Crystal  Symmetry  Functional  Remark  E_f [eV per atom]
Ag₂GeS₂Se  Cmc2₁  DFT-HSE06  -  -0.31
Cr3MoC2  Fmm2  SevenNet-l3i5 (machine-learned potential)  -  0.00
TiMo2S3Se3  Cm  rVV10  -  -0.85
Zn2SnSeS3  Cm  DFT-HSE06  -  -0.67
WTiB₂  Pmc2₁  BLYP  doubtful: it includes the strain energy of another functional's geometry  -0.63
perovskite RuYO₃  -  DFT-HSE06  doubtful: it includes the strain energy of another functional's geometry  -2.36
ordered Sn₀.₅Ge₀.₅SeS  P1  r²SCAN+D3(BJ)  -  -0.39
ordered Zn₁.₅Cd₀.₅TaN₃  C2  PET-OMAD-S (machine-learned potential)  -  -0.43
Zr2V3Al  R-3m  PET-OMAD-S (machine-learned potential)  -  -0.12
Ga₆NSbP₂As₂  Pm  DFT-PBEsol  -  -0.19
InNiMg  Pnma  rMS-RPBEl  doubtful: it includes the strain energy of another functional's geometry  -0.17
LiBaSr3B3N6  R-3m  DFT-HSE06  -  -1.13
InSrClBr₂  P2₁/m  DFT-r2SCAN  -  -1.93
Al₂CoZr₃Hf₃  P6̄2m  DFT-r2SCAN  -  -0.32
BaKSb  P6₃/mmc  PET-OMat-S (machine-learned potential)  -  -0.79
MgIn2Y3Zn3  Amm2  OFR2  doubtful: it includes the strain energy of another functional's geometry  -0.47